DFT results

(2,4-dimethylpentadienyl)(ethylcyclopentadienyl)ruthenium adsorbed on bare monoclinic WO3(001), molecular adsorption, coverage 0.92 nm⁻²
functional: r2SCAN+rVV10
remark: the gap nearly closes, so it's sensitive to the cell and method
shortest adsorbate-surface H(ads)···W(surf) contact (non-bonded): 2.89 Å
largest change in d(Ru–C) from the free to the adsorbed molecule: 0.052 Å
largest Δd(C-C) on adsorption: -0.011 Å

CH4 on W(110) bearing a (2×1) half layer of O at threefold sites, molecular adsorption, coverage 0.88 nm⁻²
functional: r2SCAN+rVV10
shortest adsorbate-surface H(ads)···W(surf) contact (non-bonded): 3.29 Å
largest change in d(C–H) from the free to the adsorbed molecule: 0.004 Å